| Compound | Symmetry | Case | Theory | Remark | Result |
|---|---|---|---|---|---|
| N on C's site near the interface of nitrided SiO2 on the polar faces of 4H-SiC | - | 1.4 Å into the 4H-SiC from interface 1, the Si face, (0001), of 4H-SiC against nitrided SiO2 | HISS | one site in one model; one charge is only metastable; the same calculation in HSE06 missed its lab check | ε(+1/0) − E_VBM, 4H-SiC 3.76 eV |
| OH-terminated α-Al2O3(0001) with a bridging-OH coverage of 15.3 per nm² | - | reaction O-AlMe(OiPr)* + H2O2 → O-Al(OMe)(OiPr)* + H2O (oxidant's insertion; following O-H* + AlMe2(OiPr) → O-AlMe(OiPr)* + CH4; the grafted Al is bonded to one O and one OH of the surface), 1.37 nm² cell | transition-state theory on ωB97M-V//r²SCAN+rVV10 | not checked against measurements; its electronic state is in doubt | log10 of the surface reaction rate constant in s⁻¹, starting from the adsorbed state, at 400 °C 3.6 |
| amorphous-phase Al3O3N | - | reaction Al-O + NH3 → Al-NH2 + H-O of one molecule with one Al-O bond, at one 1.78 Å bond picked for a low transition state and for a low product, with the attacked Al bonded to 4 O and 1 N, and the leaving O to 3 Al at angles of 131° and 134° to the bond | rev-vdW-DF2 on r²SCAN+rVV10 geometries | barely checked against measurements; a learned potential made the glass; other bonds change too; probably about 0.2 eV too low, to judge by coupled cluster on molecules; the search is unsure in glasses with a metal; the attacked bond doesn't fully break | ΔE‡ (relative to the separated gas molecule and glass) 1.45 eV |
| ethylenediamine-mediated hydrolysis of the organosilicate low-k model compound Si(OH)2F–CH3 at its Si–C bond in aqueous medium | - | 3 further explicit waters, etchant at 1 mol/L, associative path | LC-ωPBE-D3(BJ)/SMD//B3LYP-D4 | this method missed its lab check | Gibbs free energy of activation ΔG‡ at 25 °C for the greatest climb from the reactants or any previously reached minimum 139.6 kJ mol⁻¹; log10(k_Eyring/s⁻¹) per bond at 25 °C with 1 mol/L etchant -11.7 |
| W substituting for Al at the Σ5 (210)[001] symmetric tilt grain boundary in CsCl-type NiAl | - | one solute atom per 0.73 nm² | RPBE | not checked against measurements | minimum segregation energy over all sites, relative to a substitutional site in bulk NiAl (negative if bound) -0.75 eV |
| N substituting for O near the a-HfO2/a-In3GaZn2O8 interface | - | 2.6 Å into the amorphous In3GaZn2O8 from interface 1, at a site bonded to 3 In + 1 Zn, Fermi level at the VBM of amorphous In3GaZn2O8, against N2 molecules and O2 molecules | HISS | one site in one model; includes a wider rearrangement of the stack; not converged with the cell's size; its depth differs with its charge; not checked against measurements | formation energy for a defect charge of +5 -6.60 eV; formation energy for a defect charge of +4 -4.41 eV; formation energy for a defect charge of +3 -1.76 eV |
| bare W(110) | - | band of the bend of CH bonded to two C and Ru (the 5th highest in wavenumber of 6 such; 2 modes per cell) at the reacting site after the step RuCp2 → Ru(C5H5)* + C5H5*, 1.1 nm² cell | DFT (PBEsol) | such values missed their lab check in r2SCAN+rVV10; the product may have lower forms | mean harmonic wavenumber weighted by IR intensity 854 1/cm |
| wurtzite ZnO with Cd on 8.33% of the cation sites | - | (0001) film at -3% biaxial strain, one quasi-random Zn44Cd4O48 cell, lowest unconstrained path found for polarization reversal in 48 formula units | HSE06 on r²SCAN+rVV10 geometries | - | calculated band gap (at the transition state) 2.28 eV |
| cubic red copper oxide | #224 | Ge interstitial, in the lowest form on its migration path | DFT (PBEsol) | a rival form or path lies close; not checked against measurements | lowest principal elastic dipole moment at charge +2 and EF = Ev (positive sign: defect expands the lattice) 8.8 eV; median eigenvalue of Pij for q = +2 and EF = Ev (positive = lattice expansion) 12.3 eV; highest elastic dipole principal value for the defect with charge +2, Fermi level at the top of the valence band (expansion positive) 12.7 eV |
| C-type yttrium sesquioxide | - | defect pair of an O self-interstitial and the H interstitial, charge 0, spin 1/2, about C1 symmetry, nucleus: Y with 7 O at 2.25 to 2.38 Å, 2.26 Å from the atom with the most spin | DD-PBE0 on HSE06 geometries | this charge is never the stable one; the isotropic part lacks core polarization | isotropic HFCC of ⁸⁹Y 8.52 MHz; ⁸⁹Y uniaxial hyperfine constant (A∥ − a_iso)/2 -0.48 MHz |
| orthorhombic zirconium disilicide | #63 | Cd diffusion by exchange with a vacancy, on Si's site, paired with a vacancy of Si, axes c < a < b | PBEsol on r²SCAN geometries | not checked against measurements | Eb(solute–vacancy), with Eb > 0 for attraction -0.15 eV |
| the gas-phase reaction Hf(CH3O)(MeCp)2(CH3) + Si(O)(OSiH3)2 → Hf(OSi(OCH3)(OSiH3)2)(MeCp)2(CH3) | - | second reactant: a molecular model of a silanone, which is an Si=O; surface modeled: silica | ωB97X-D3(BJ) | - | ΔS_rxn at 298 K and 1 bar -205.1 J/(mol K); vibrational zero-point term in ΔrH 9.1 kJ mol⁻¹ |
| (2×1) O overlayer of 0.5 ML coverage on Mo(110), O in threefold hollows | - | one impact of a neutral 15 eV Ar atom, incident along the normal, aimed at a point 0.1 Å from the highest Mo atom, on a line that passes 1.77 Å from O 1.1 Å above the top and 1.78 Å from O 1.1 Å above the top, slab at 0 K, at the moment of the greatest force on the projectile | DFT (r2SCAN) | not checked against measurements; one trajectory, not a mean | P.E. w.r.t. the resting slab and a non-interacting projectile 10.47 eV |
| gaseous Pt(OH)(Me-amd) | - | name: (N,N'-dimethylacetamidinato)(hydroxo)platinum | ωB97M-V without VV10//ωB97X-D3(BJ) | - | electric dipole moment 5.23 D |
| a-InGaZnO (In:Ga:Zn = 1:4:1) | - | O atom (bonded to 3 Ga at 1.86 to 1.91 Å), defect-free, quenched sample 7 | r²SCAN with semicore states | such values missed their lab check; a learned potential made the glass | ¹⁷O QCC (C_Q) 4.36 MHz |
| a-InGaZnO (In:Ga:Zn = 1:1:2) | - | O atom (bonded to 1 In and 2 Ga; 2.80 Å from the defect) at an O vacancy (charge 0; the missing O was bonded to 1 Ga and 3 Zn; nearest metals Ga at 1.4 Å, Zn at 1.7 Å, Zn at 1.7 Å, Zn at 2.3 Å and Zn at 3.3 Å) | LAK on r²SCAN geometries | such values missed their lab check; a learned potential made the glass | ¹⁷O QCC (C_Q) 5.39 MHz |